Simulation summary

PBEsol run on CaC2-type BaO2 (remark: doubtful) finished: shortest distance from Ba to its first shell of neighbours = 2.637 Å